rutile SnO2, Mn_Sn defect, charge +1, spin 2, about C2v symmetry, nucleus: O with 1 Mn at 1.85 Å and 2 Sn at 2.11 Å, 1.85 Å from the atom with the most spin by HSE -> ¹⁷O Fermi contact term 2.44 MHz, ¹⁷O anisotropic hfi parameter (A∥ − a)/2 3.84 MHz, nuclear quadrupole coupling constant of ¹⁷O 7.33 MHz, nuclear quadrupole coupling asymmetry η 0.64, net spin within the atom's Voronoi cell -0.008 electrons, s contribution to the site's PAW-sphere spin magnetisation -0.002 electrons
Ag in place of one Ti atom 2.2 Å below the Ti(0001) surface by r2SCAN+rVV10 on rescaled rev-vdW-DF2 geometries (remark: the same calculation in rev-vdW-DF2 missed its lab check on pure metals; magnetic, but relaxed without spin) -> formation energy of substitutional Ag on the Ti site (referenced to the elemental solids) 0.61 eV, energy of segregation from the corresponding site 4.5 Å deep to this site (negative if favorable) 0.34 eV
amorphous In-Ga oxide (In:Ga = 2:1), In atom (bonded to 5 O; to 6 O without the defect; 2.72 Å from the defect) at two interstitial H from a split H2 (charge 0; as one H on metal and a hydroxyl; the metals nearest to either H are In at 1.8 Å, Ga at 2.6 Å, In at 2.7 Å, In at 2.7 Å and In at 2.8 Å) by HSE06 on r2SCAN geometries (remark: such values missed their lab check, which had only other elements; a learned potential made the glass) -> QCC C_Q for In-115 -343 MHz
N-on-O substitutional defect near the amorphous Al2O3/amorphous InGa3Zn2O8 heterointerface, 1.8 Å into the amorphous Al2O3 from interface 1, at a site bonded to 2 Al + 1 Ga, Fermi level at the VBM of amorphous InGa3Zn2O8, against N2 molecules and O2 molecules by HISS (remark: one site in one model; not checked against measurements) -> formation energy (q = +1) 2.52 eV, formation energy (q = 0) 4.86 eV, formation energy (q = -1) 8.07 eV